[HSE06] Ca1 O1 Te1 Zn1 (space group P63mc): net magnetic moment μ = 0.00 Bohr magnetons per atom
[PBEsol] rhombohedral germanium telluride: net magnetic moment μ = 0.00 Bohr magnetons per atom